Simulation summary

Y2Pt4InAl [P-3m1, trigonal], (10-10) slab, 11.5 Å film | PET-MAD-S 1.6 (machine-learned potential) | surface energy σ 1.77 J/m²
Sr2CuSi2O7 [P-42_1m, tetragonal] | r²SCAN-L | maximum atom-resolved spin moment 0.666 Bohr magnetons
Ir3InAl2 [P4/mmm, tetragonal] | r²SCAN+SOC | density of electronic states g(E) within roughly 0.4 eV on either side of the Fermi level 0.241 states/eV per atom
MnP-type NiSi, (001) slab, 11.0 Å film | r2SCAN | workfunction 4.51 eV; vs expt.: NiSi (Pnma): work function 4.82 eV